First-principles data

The recoil ejection of H2O from the surface of α-cristobalite SiO₂(101) with a single-silanol density of 4.9 nm⁻², plus 1.2 HCl/nm² (7.274 eV center-of-mass recoil of H₂O along the outward normal, with its O atom 1.40 Å below the highest atom and 1 O-Si bond to the substrate, cell area 1.63 nm², T = 0 K, one trajectory) was studied in r²SCAN molecular dynamics (remark: may be off, as the trajectory didn't conserve energy well), where its perpendicular kinetic energy E⊥ of H₂O at 98.76 fs equals 0.47 eV and its perpendicular kinetic energy E⊥ of H₂O at 121.21 fs equals 0.44 eV.